bare (110)-oriented molybdenum surface, surface Mo atom (bonded to H and 10 Mo; level with the adsorbate-free surface's top heavy atom; one of 3 alike) beside the adsorbed product of the step NH2* → NH* + H* (earlier: NH2 is adsorbed alone), adsorbed at an areal density of 0.89/nm² | r2SCAN on r2SCAN+rVV10 geometries (remark: the product may have lower forms) | Bader charge of Mo (ground state) 0.08 e | Bader charge of Mo (with the core hole, counting its charge) -0.35 e